| Compound | Case | Method | Remark | abs(ΔE) between the two domains [eV] |
|---|---|---|---|---|
| (Al_Hf, V_O) defect pair at the 180° domain wall parallel to (010) in the polar orthorhombic Pca2₁ phase of Hf0.5Zr0.5O2 | tetragonal pattern preserved, polar layers aligned, layered cation ordering along c, charge state +1, defect at (0, 0, 0) and (0.25, -0.25, 0.25) in the nonpolar parent cell, 3-fold coordinated O site, one defect per 53 Å² of wall area | r2SCAN on r2SCAN+rVV10 geometries | not checked against measurements; the defect partly reverses its neighbours; uncorrected for its images' field, which can attract the wall | 0.610 |
| dopant–vacancy pair (Mn on Ti, vacancy on O) at the 180° domain wall parallel to (100) in tetragonal PbTiO3 | with a and b clamped to SrTiO3, charge 0, defect at (0.5, 0.5, 0.5) and (0.5, 0.5, 0) of the non-polar parent's cell, one defect per 65 Å² of wall | HSE06 on r2SCAN+rVV10 geometries | not checked against measurements; the defect partly reverses its neighbours | 0.304 |
| (La_Hf, V_O) defect pair at the 180° domain wall parallel to (010) in the polar orthorhombic Pca2₁ phase of HfO2 | Pbca-like wall with tetragonal mode reversed and polar layers in registry, q = +1, defect pair at (0, 0, 0) and (0.25, -0.25, -0.25) in the nonpolar parent cell, 3-fold coordinated O site, one pair per 53 Å² of wall | LDA on r2SCAN+rVV10 geometries | not checked against measurements; the defect's form is only metastable; uncorrected for its images' field, which can attract the wall; the defect changes its form as the wall passes | 0.300 |
| La in place of Al at the 180° domain wall on (10-10) in wurtzite AlN | the zigzag inversion boundary IDB*, charge 0, one defect per 93 Å² of wall | LDA on r2SCAN+rVV10 geometries | not checked against measurements | 0.000 |